Relaxed structures from a DFT study of interstitial H in amorphous In-Ga-Zn oxide (In:Ga:Zn = 2:2:1)

They can include metastable forms and reference structures, such as a clean host or a free molecule. Learned potentials proposed many of the starting structures, and made any amorphous part.

A periodic cell (Ga28HIn28O98Zn14, charge +1), relaxed in r2SCAN:
169
Lattice="13.0333 0 0 0 13.0333 0 0 0 13.0333" pbc="T T T"
O 0.567 0.349 0.083
O 11.226 2.557 0.165
O 1.697 6.382 0.254
O 8.112 11.368 0.306
Ga 4.393 0.15 0.363
O 10.476 5.595 0.424
O 5.412 9.658 0.41
In 11.736 12.388 0.409
O 2.378 3.435 0.554
In 6.916 2.518 0.717
Zn 3.388 10.184 0.759
O 6.181 0.569 0.852
Zn 12.764 9.46 1.154
In 8.529 5.853 1.342
Ga 6.731 10.66 1.26
O 3.268 1.083 1.563
Ga 2.992 6.447 1.575
O 11.839 7.743 1.615
O 3.507 8.173 1.819
O 12.967 11.254 1.801
Ga 11.452 2.151 1.948
In 5.607 8.088 1.854
O 10.771 0.393 1.98
Ga 3.428 3.024 1.992
O 7.514 4.07 1.973
O 4.062 5.028 2.009
In 1.404 0.174 2.075
O 5.404 11.589 2.137
O 0.247 2.111 2.212
O 7.479 9.271 2.256
O 2.652 11.214 2.308
O 5.26 2.745 2.544
O 6.613 6.44 2.489
Ga 5.798 4.755 2.688
O 8.081 1.375 2.768
O 12.654 5.138 2.848
Ga 0.131 6.998 2.944
O 0.88 8.877 2.891
In 6.41 0.188 2.966
O 10.363 3.216 2.964
Zn 10.443 7.846 3.028
O 9.585 6.167 3.073
O 1.928 6.43 3.138
Ga 9.407 0.107 3.164
Ga 10.935 4.932 3.348
Ga 1.097 10.691 3.301
Zn 8.465 3.119 3.444
O 8.173 11.814 3.401
O 2.696 3.223 3.728
Zn 2.773 8.363 3.743
O 4.87 9.183 3.744
Ga 8.295 9.989 3.787
In 4.129 11.144 3.842
Zn 0.554 3.395 3.874
O 10.072 9.499 3.851
O 0.918 12.456 4.001
Zn 4.537 2.65 4.46
O 5.261 4.625 4.507
O 12.089 7.461 4.479
In 2.934 5.216 4.603
O 5.189 12.801 4.565
H 10.986 1.09 4.713
O 10.189 0.524 4.801
O 2.323 10.212 4.824
O 12.672 2.09 5.09
O 7.999 3.803 5.162
O 10.921 4.852 5.216
O 3.519 7.19 5.23
In 5.728 8.065 5.191
Zn 11.362 9.175 5.227
O 7.387 9.471 5.298
O 0.842 4.809 5.417
Zn 0.228 0.245 5.529
Ga 6.564 4.781 5.826
Ga 9.515 4.177 6.117
In 12.375 6.152 6.064
O 6.807 6.58 6.05
O 5.047 2.13 6.165
O 12.726 9.922 6.372
In 5.787 0.236 6.54
Ga 1.493 10.416 6.5
O 3.177 4.562 6.582
O 7.793 0.711 6.754
Ga 12.038 2.406 6.783
In 9.795 0.005 6.885
O 10.149 8.306 7.008
O 9.79 10.967 6.972
O 11.902 0.499 7.05
O 4.212 11.98 7.063
O 10.287 2.869 7.216
In 2.997 7.503 7.245
O 5.144 8.412 7.172
In 8.271 9.485 7.175
O 1.328 12.178 7.184
Ga 1.436 4.588 7.25
O 8.847 5.206 7.466
O 5.965 4.584 7.592
O 1.087 6.498 7.553
In 4.102 3.12 7.723
O 2.58 9.509 7.674
O 0.106 3.36 7.883
O 11.481 6.018 7.941
In 11.315 9.873 7.973
Ga 2.869 12.902 7.998
O 2.622 1.66 8.068
In 6.166 6.765 8.149
Ga 9.678 6.778 8.076
In 4.676 10.205 8.06
O 6.819 10.554 8.287
Zn 12.855 12.663 8.539
Ga 7.718 1.203 8.588
O 8.015 7.763 8.578
O 5.943 0.707 8.738
O 4.108 6.68 8.841
O 9.354 0.492 8.935
In 9.725 3.971 9.046
O 2.199 4.306 9.019
O 7.882 2.939 9.238
Ga 6.457 4.044 9.328
In 12.765 6.735 9.446
O 11.701 11.366 9.385
O 12.054 8.657 9.479
In 1.195 2.533 9.579
O 4.876 3.229 9.646
O 3.443 12.401 9.731
O 9.71 5.976 9.846
Ga 2.977 5.729 9.87
O 0.367 0.712 9.953
O 4.682 9.828 10.085
Ga 7.216 10.48 10.086
Zn 10.115 12.267 10.132
O 6.496 5.695 10.207
Ga 5.145 13.021 10.245
O 9.061 10.635 10.327
O 1.647 6.943 10.39
O 10.523 3.11 10.716
Zn 3.024 10.479 10.783
O 1.222 11.011 10.805
In 8.387 7.141 10.888
O 6.521 11.984 10.938
In 12.475 10.055 10.951
O 7.179 8.895 11.164
O 2.29 1.935 11.314
O 12.161 6.249 11.428
In 1.78 12.932 11.353
In 4.08 2.921 11.539
O 3.379 4.949 11.471
O 0.42 3.786 11.737
In 5.115 8.579 11.664
O 10.543 0.057 11.837
O 4.896 1.019 11.751
Ga 10.037 1.794 11.946
Ga 1.625 7.789 12.037
In 11.454 4.396 12.075
Ga 5.992 5.513 12.101
O 2.99 8.991 12.171
O 9.803 8.06 12.27
In 9.273 10.023 12.303
O 8.259 1.686 12.384
Ga 1.807 4.759 12.437
O 0.022 8.582 12.429
Zn 7.478 12.944 12.351
O 7.711 6.014 12.533
O 5.716 3.768 12.576
O 3.362 11.876 12.608
O 11.283 10.525 12.654
O 5.038 6.884 12.812
Ga 11.361 7.196 12.845
Zn 0.819 2.287 13.025

A periodic cell (Ga28HIn28O98Zn14, charge +1), relaxed in HSE06:
169
Lattice="13.0333 0 0 0 13.0333 0 0 0 13.0333" pbc="T T T"
Zn 0.773 2.314 0.028
O 0.563 0.37 0.084
O 11.203 2.579 0.184
O 1.701 6.386 0.234
O 8.112 11.33 0.31
Ga 4.366 0.204 0.353
O 10.468 5.608 0.399
O 5.427 9.623 0.417
In 11.746 12.403 0.407
O 2.303 3.468 0.594
In 6.851 2.509 0.701
Zn 3.416 10.201 0.758
O 6.146 0.558 0.891
Zn 12.787 9.46 1.16
In 8.523 5.806 1.316
Ga 6.756 10.597 1.269
O 3.234 1.107 1.556
Ga 2.955 6.443 1.582
O 11.844 7.743 1.608
O 3.515 8.148 1.823
O 12.994 11.271 1.784
O 7.509 4.031 1.948
In 5.596 8.056 1.851
O 10.766 0.387 1.978
Ga 11.43 2.15 1.958
Ga 3.393 3.057 1.986
O 4.038 5.041 1.99
In 1.391 0.183 2.075
O 0.22 2.099 2.226
O 5.461 11.518 2.177
O 7.482 9.22 2.28
O 2.681 11.217 2.315
O 6.609 6.4 2.407
O 5.227 2.783 2.502
Ga 5.775 4.743 2.656
O 8.08 1.329 2.84
O 12.633 5.144 2.865
O 0.872 8.891 2.897
In 6.459 0.099 2.983
O 10.356 3.211 2.985
O 9.578 6.154 3.035
Ga 0.114 6.999 2.955
Zn 10.438 7.832 3.012
O 1.908 6.439 3.148
Ga 9.429 0.084 3.187
Ga 1.12 10.703 3.293
Zn 8.447 3.102 3.436
Ga 10.919 4.929 3.361
O 8.217 11.771 3.398
O 2.685 3.251 3.73
Zn 2.769 8.355 3.749
O 4.861 9.147 3.754
Ga 8.302 9.954 3.798
In 4.148 11.114 3.839
Zn 0.54 3.391 3.887
O 10.07 9.467 3.865
O 0.92 12.461 3.989
Zn 4.533 2.674 4.437
O 5.266 4.628 4.484
O 12.094 7.454 4.494
In 2.906 5.225 4.619
O 5.227 12.739 4.574
H 10.993 1.073 4.742
O 10.223 0.476 4.818
O 2.33 10.223 4.822
O 12.66 2.09 5.108
O 8.007 3.817 5.159
O 10.902 4.876 5.222
In 5.723 8.089 5.22
Zn 11.362 9.154 5.245
O 3.495 7.181 5.254
O 7.393 9.467 5.318
O 0.832 4.816 5.431
Zn 0.234 0.252 5.525
Ga 6.567 4.796 5.796
O 6.789 6.59 6.038
O 5.035 2.098 6.132
Ga 9.513 4.183 6.127
In 12.372 6.144 6.07
O 12.728 9.937 6.379
In 5.791 0.227 6.535
Ga 1.498 10.421 6.498
O 3.16 4.52 6.567
O 7.796 0.683 6.749
Ga 12.034 2.398 6.803
In 9.797 13.011 6.892
O 10.156 8.322 7.032
O 9.791 10.957 6.999
O 11.895 0.498 7.058
O 4.236 11.977 7.101
O 10.3 2.901 7.238
O 5.141 8.412 7.186
In 8.277 9.484 7.188
O 1.346 12.18 7.187
Ga 1.434 4.589 7.259
In 2.987 7.513 7.256
O 8.855 5.213 7.473
O 5.967 4.585 7.556
O 1.096 6.497 7.558
In 4.11 3.1 7.68
O 2.59 9.513 7.659
O 0.121 3.344 7.881
O 11.495 6.054 7.944
In 11.331 9.881 7.98
Ga 2.883 12.897 8.011
O 2.644 1.655 8.065
In 6.166 6.76 8.139
Ga 9.68 6.785 8.075
In 4.687 10.198 8.075
O 6.826 10.537 8.302
Zn 12.865 12.668 8.54
Ga 7.728 1.199 8.572
O 8.008 7.759 8.555
O 5.962 0.697 8.739
O 4.103 6.663 8.82
O 9.357 0.485 8.92
O 2.182 4.317 9.022
In 9.704 3.985 9.059
O 7.877 2.938 9.207
Ga 6.456 4.043 9.282
In 12.772 6.759 9.448
O 11.711 11.37 9.388
O 12.094 8.684 9.479
In 1.227 2.531 9.561
O 4.879 3.226 9.592
O 9.7 5.993 9.837
O 3.45 12.43 9.752
O 0.395 0.728 9.94
Ga 2.966 5.736 9.862
O 4.663 9.83 10.088
Ga 7.227 10.489 10.096
Zn 10.136 12.289 10.141
O 6.501 5.679 10.17
Ga 5.157 13.03 10.248
O 9.06 10.665 10.348
O 1.65 6.957 10.39
O 10.457 3.139 10.751
Zn 3.035 10.522 10.82
O 1.228 11.048 10.834
In 8.4 7.158 10.889
O 6.515 11.982 10.948
In 12.504 10.07 10.95
O 7.175 8.888 11.134
O 2.305 1.96 11.311
O 12.149 6.259 11.413
In 1.772 12.968 11.361
In 4.096 2.935 11.475
O 3.353 4.93 11.452
O 0.394 3.792 11.748
In 5.121 8.591 11.655
O 4.917 1.047 11.752
O 10.547 0.088 11.851
Ga 10.008 1.811 11.982
Ga 1.637 7.802 12.037
In 11.445 4.408 12.068
Ga 6.015 5.516 12.061
O 2.997 9.008 12.181
O 9.815 8.086 12.255
In 9.313 10.045 12.297
O 8.237 1.666 12.43
Ga 1.794 4.754 12.428
O 0.036 8.597 12.425
Zn 7.456 12.921 12.389
O 5.712 3.775 12.535
O 7.728 6.007 12.504
O 11.306 10.556 12.634
O 3.367 11.907 12.614
O 5.051 6.881 12.743
Ga 11.361 7.203 12.836
